Computed values

We ran DFT (PBEsol) on N₂NbTa (C2/m) ((001) in-plane biaxial strain of +1.5%) and found that its longest distance from N to its first shell of neighbours is 2.235 Å and its strain normal to the (001) plane is -0.948 %.